Compound	System	Functional	Remark	Initial-state Zn 1s binding-energy shift (relative to its element's mean in the defect-free film) [eV]	Initial-state Zn 1s binding-energy shift (relative to the same atom without the defect) [eV]
amorphous GaZnO_x (Ga/Zn = 1/2)	Zn atom (with a share of the trapped electrons; neighbours O at 2.02, 2.06 and 2.10 Å; nearest metal Ga at 2.44 Å; 3.83 Å from the defect) at interstitial H (charge -1; as a hydroxyl; nearest metals Ga at 2.3 Å, Ga at 2.5 Å, Ga at 2.5 Å, Zn at 3.0 Å and Zn at 3.5 Å)	r2SCAN	not checked against measurements; a learned potential made the glass; metals trap two of the electrons, and in HSE06 such forms are almost never as stable as charge +1; without the cell's charged background, about 0.2 eV higher per unit of positive charge; with the core hole its sign may differ	0.26	0.78
amorphous InGaZnO_x (In/Ga/Zn molar ratio 1/1/2)	Zn atom (bonded to 4 O; 3.46 Å from the defect) at an O vacancy holding one H (charge +1; as H on metal; the missing O was bonded to 1 In, 1 Ga and 2 Zn; nearest metals Ga at 1.8 Å, Zn at 2.2 Å, In at 2.5 Å, Zn at 2.9 Å and Ga at 3.2 Å)	r2SCAN	not checked against measurements; a learned potential made the glass; without the cell's charged background, about 0.2 eV higher per unit of positive charge; with the core hole its sign may differ	-0.39	0.17
amorphous In-Ga-Zn oxide (In:Ga:Zn = 3:1:2)	Zn atom (bonded to 4 O; 3.90 Å from the defect) at interstitial H (charge +1; as a hydroxyl; nearest metals In at 2.4 Å, In at 2.4 Å, Ga at 2.4 Å, Zn at 2.6 Å and Zn at 3.2 Å)	r2SCAN	not checked against measurements; a learned potential made the glass; without the cell's charged background, about 0.2 eV higher per unit of positive charge; with the core hole its sign may differ	0.25	0.11
amorphous InZnO_x (In/Zn = 1/2)	Zn atom (bonded to 3 O and 1 H; to 4 O without the defect; 1.83 Å from the defect) at an O vacancy holding one H (charge +1; as H on metal; the missing O was bonded to 4 Zn; nearest metals Zn at 1.9 Å, Zn at 1.9 Å, Zn at 2.0 Å, Zn at 2.5 Å and Zn at 3.5 Å)	r2SCAN	not checked against measurements; a learned potential made the glass; without the cell's charged background, about 0.2 eV higher per unit of positive charge; with the core hole its sign may differ	0.81	0.68
low-density amorphous structure of InGaZnO4 at 5.24 grams per cubic centimetre	Zn atom (bonded to 4 O; 3.59 Å from the defect) at an O vacancy with one H 2.3 Å away (charge +1; as H on metal; the missing O was bonded to 1 In, 1 Ga and 1 Zn; the metals nearest to the vacant site are In at 2.1 Å, Zn at 2.4 Å, Ga at 3.3 Å, In at 3.5 Å and Zn at 3.7 Å)	r2SCAN	not checked against measurements; a learned potential made the glass; includes a lasting rearrangement of the glass; without the cell's charged background, about 0.2 eV higher per unit of positive charge; with the core hole its sign may differ	0.01	-0.04
amorphous InGaZnO_x (In/Ga/Zn molar ratio 1/1/4)	Zn atom (bonded to 4 O; 3.98 Å from the defect) at interstitial H (charge +1; as a hydroxyl; nearest metals Zn at 2.3 Å, Ga at 2.4 Å, Zn at 2.5 Å, Ga at 2.6 Å and Zn at 3.1 Å)	r2SCAN	not checked against measurements; a learned potential made the glass; includes a lasting rearrangement of the glass; without the cell's charged background, about 0.2 eV higher per unit of positive charge; with the core hole its sign may differ	-0.09	0.01
amorphous In-Ga-Zn oxide (In:Ga:Zn = 1:3:6)	Zn atom (bonded to 5 O; 3.70 Å from the defect) at an O vacancy (charge +2; the missing O was bonded to 1 Ga and 2 Zn; nearest metals Zn at 2.3 Å, Zn at 2.4 Å, Ga at 2.5 Å, Zn at 2.9 Å and Ga at 3.0 Å)	r2SCAN	not checked against measurements; a learned potential made the glass; without the cell's charged background, about 0.2 eV higher per unit of positive charge; with the core hole its sign may differ	-0.41	0.13
amorphous GaZnO_x (Ga/Zn = 1/1)	Zn atom (bonded to 4 O; 3.49 Å from the defect) at an O vacancy with one H 2.5 Å away (charge -1; as H on metal; the missing O was bonded to 1 Ga and 2 Zn; the metals nearest to the vacant site are Ga at 1.6 Å, Zn at 1.7 Å, Zn at 2.2 Å, Ga at 2.9 Å and Ga at 3.3 Å)	r2SCAN	not checked against measurements; a learned potential made the glass; metals trap two of the electrons; without the cell's charged background, about 0.2 eV higher per unit of positive charge; with the core hole its sign may differ	0.27	-0.21
amorphous GaZnO_x (Ga/Zn = 2/1)	Zn atom (neighbours O at 1.95, 1.96 and 2.10 Å; H at 1.64 Å; nearest metal Ga at 2.91 Å; 1.64 Å from the defect) at an O vacancy holding one H (charge +1; as H on metal; the missing O was bonded to 2 Ga and 1 Zn; nearest metals Ga at 1.6 Å, Zn at 1.9 Å, Ga at 2.1 Å, Zn at 3.4 Å and Zn at 3.7 Å)	r2SCAN	not checked against measurements; a learned potential made the glass; without the cell's charged background, about 0.2 eV higher per unit of positive charge; with the core hole its sign may differ	0.34	0.44
amorphous InZnO_x (In/Zn = 1/1)	Zn atom (with a share of the trapped electrons; neighbours O at 1.92, 2.00 and 2.16 Å; nearest metal In at 2.63 Å; 1.57 Å from the defect) at an O vacancy with one H 4.1 Å away (charge -1; as H on metal; the missing O was bonded to 2 In and 2 Zn; the metals nearest to the vacant site are Zn at 1.6 Å, In at 1.8 Å, In at 2.5 Å, In at 3.1 Å and Zn at 3.3 Å)	r2SCAN	not checked against measurements; a learned potential made the glass; metals trap two of the electrons, and in HSE06 such forms are almost never as stable as charge +1; without the cell's charged background, about 0.2 eV higher per unit of positive charge; with the core hole its sign may differ	0.87	0.73
amorphous InGaZnO_x (In/Ga/Zn molar ratio 1/4/1)	Zn atom (neighbours O at 1.94, 1.98, 2.01 and 2.10 Å; nearest metal Ga at 2.90 Å; 2.41 Å from the defect) at interstitial H (charge +1; as a hydroxyl; nearest metals Zn at 2.4 Å, In at 2.7 Å, In at 2.8 Å, Zn at 2.9 Å and Ga at 3.2 Å)	r2SCAN	not checked against measurements; a learned potential made the glass; without the cell's charged background, about 0.2 eV higher per unit of positive charge; with the core hole its sign may differ	0.49	0.36
amorphous InGaZnO_x (In/Ga/Zn molar ratio 4/1/1)	Zn atom (bonded to 4 O; 3.96 Å from the defect) at an O vacancy holding one H (charge +1; as H on metal; the missing O was bonded to 2 In and 1 Ga; nearest metals Ga at 1.7 Å, In at 2.4 Å, In at 2.6 Å, In at 3.3 Å and In at 3.6 Å)	r2SCAN	not checked against measurements; a learned potential made the glass; without the cell's charged background, about 0.2 eV higher per unit of positive charge; with the core hole its sign may differ	-0.17	-0.06
amorphous GaZnO_x (Ga/Zn = 5/1)	Zn atom (bonded to 4 O; to 5 O without the defect; 2.23 Å from the defect) at an O vacancy holding one H (charge -1; as H on metal; the missing O was bonded to 2 Ga and 2 Zn; nearest metals Zn at 1.6 Å, Ga at 1.8 Å, Ga at 2.1 Å, Zn at 2.2 Å and Ga at 3.2 Å)	r2SCAN	not checked against measurements; a learned potential made the glass; metals trap two of the electrons; without the cell's charged background, about 0.2 eV higher per unit of positive charge; with the core hole its sign may differ	0.13	0.17
amorphous In-Ga-Zn oxide (In:Ga:Zn = 3:1:1)	Zn atom (bonded to 3 O and 1 H; to 4 O without the defect; 1.82 Å from the defect) at an O vacancy holding one H (charge +1; as H on metal; the missing O was bonded to 2 In and 2 Zn; nearest metals Zn at 1.9 Å, Zn at 1.9 Å, In at 2.1 Å, In at 2.5 Å and Zn at 3.7 Å)	r2SCAN	not checked against measurements; a learned potential made the glass; without the cell's charged background, about 0.2 eV higher per unit of positive charge; with the core hole its sign may differ	0.72	0.86
amorphous In-Ga-Zn oxide (In:Ga:Zn = 2:1:3)	Zn atom (bonded to 4 O; to 5 O without the defect; 3.41 Å from the defect) at interstitial H (charge -1; as H on metal; nearest metals Zn at 1.5 Å, Zn at 1.8 Å, Zn at 1.9 Å, Zn at 2.9 Å and Zn at 3.4 Å)	r2SCAN	not checked against measurements; a learned potential made the glass; usually not the lowest form at this charge; includes a lasting rearrangement of the glass; without the cell's charged background, about 0.2 eV higher per unit of positive charge; with the core hole its sign may differ	0.29	0.53
amorphous InGaZnO_x (In/Ga/Zn molar ratio 5/1/6)	Zn atom (bonded to 3 O and 1 H; to 3 O without the defect; 2.08 Å from the defect) at an O vacancy holding two H (charge 0; as two H on metals; the missing O was bonded to 4 Zn; nearest metals Zn at 1.9 Å, Zn at 1.9 Å, Zn at 1.9 Å, Zn at 2.2 Å and Ga at 3.5 Å)	r2SCAN	not checked against measurements; a learned potential made the glass; with the core hole its sign may differ	0.46	-0.38